First-principles data

| compound | space group | system | theory | remark | result |
|---|---|---|---|---|---|
| HfTi<sub>2</sub>O<sub>6</sub> | C2/m, No. 12 | - | mBEEF | - | calculated lowest direct bandgap 3.647 eV |
| Rb<sub>2</sub>Sn<sub>2</sub>AsBi | P3m1, No. 156 | cell parameters taken from Rb<sub>2</sub>Sn<sub>2</sub>SbBi | TPSSh | doubtful: the step to a band edge, which was taken from another method's bands, may not hold here | calculated VBM–CBM gap 0.40 eV |
| Sr<sub>2</sub>Ag<sub>4</sub>Si<sub>3</sub> | I-4m2, No. 119 | - | PET-OMat-S (machine-learned potential) | without LO-TO splitting | ω<sub>max</sub>(Γ) 300 cm^-1 |
| InAl<sub>2</sub>C | P6<sub>3</sub>/mmc, No. 194 | - | AM05 | - | density of states N(E) averaged over approximately E<sub>F</sub> ± 0.2 eV 0.133 states/eV per atom |